Calculated properties

| compound | symmetry | functional | computed bandgap energy [eV] |
|---|---|---|---|
| B2NP | Pmm2 | HSE06@PBE | 2.04 |